DFT results

According to DFT (PBEsol), CoCuNiW (space group Pmmm) has a bulk modulus B_0 of 256 GPa.